| Crystal | Symmetry | System | Method | Remark | Result |
|---|---|---|---|---|---|
| Mg3WN4 | Pmn21, #31 | (010) face, terminated by Mg2N2 over MgWN, from the bulk band edges | DFT (r2SCAN) | - | ionization potential (IP) 5.15 eV |
| ZnMnSi2O6 | C2/c, #15 | (010) face, terminated by Zn (out of ZnO2) over 2 O (out of ZnO2) and Mn | r²SCAN+U | - | Zn surface-atom displacement along the outward normal, referenced to the slab center -0.41 Å |
| YO(NO3) | Aem2, #39 | - | r²SCAN+rVV10 | - | closest N–O contact distance 1.19 Å; closest Y–O contact distance 2.22 Å |
| K2LiGaF6 | Fm-3m, #225 | K on the Li site | r²SCAN with HSE06 band edges | further charges may be stable | no. of unpaired electrons for defect charge +1 1; no. of unpaired electrons for defect charge 0 0.00 |